DFT results

At the DD-r2SCAN level, Sn on Ti's site in anatase TiO2 [I41/amd] (net spin 1 μB at charge +1 and 0 μB at charge 0) (remark: such barriers missed their lab check, and real ones can be far lower) shows a height of the crossing point above the initial-state minimum in the configuration coordinate diagram, electron capture at q = +1 of 0.69 eV.